First-principles data

B3LYP-D4/C-PCM run on intermediate in the aqueous oxidation of the Si-Sb bond of SiH2(OH)-SbH2 (a cluster model of antimony-doped silicon) by peracetic acid, 3 further explicit waters, etchant at 1 mol/L, multistep oxidation; at this point: adduct finished: Si(central)–Sb(leaving) bond length = 2.657 Å
B3LYP-D4/C-PCM run on first intermediate in the aqueous cleavage of the Si-Sb bond of SiF3-SbH2 (a cluster model of antimony-doped silicon) by F⁻, 3 further explicit waters, etchant at 1 mol/L, associative path; at this point: adduct finished: Si(central)–Sb(leaving) bond length = 2.598 Å